DFT results

r2SCAN+U+rVV10 gives Cl8Hg2KMn in P-1 an absolute value of the spin moment μS at the Mn site (SOC included) of 3.74 μB.

r2SCAN+rVV10 predicts that GaGeKSe3 in Cmcm has a me* of 0.20 m0.

r2SCAN gives LuP3O9 in Cc a mean Bader charge on lutetium atoms of 2.36 e, a mean Bader charge on phosphorus atoms of 3.91 e and a mean Bader charge on oxygen atoms of -1.56 e.

r2SCAN gives Hf2Pt3Zn in P4mm an imaginary part of the interband dielectric function at 0.5 eV of 36, an imaginary part of the interband dielectric function at 0.75 eV of 12, an imaginary part of the interband dielectric function at 1 eV of 9.3, an imaginary part of the interband dielectric function at 1.25 eV of 13, an imaginary part of the interband dielectric function at 1.5 eV of 10 and an imaginary part of the interband dielectric function at 2 eV of 13.